First-principles data

BaLuTe2 [R-3m], on the lattice of BaLaTe2 / r²SCAN / ab-plane ρ × λ 22.75 10⁻¹⁶ Ω m² / ρλ product along [001] 28.52 10⁻¹⁶ Ω m²
orthorhombic Bi3Cd2Ca2K4Sb [Fmm2] / PBEsol (remark: doubtful) / harmonic mean of the directional hole effective masses 0.150 m₀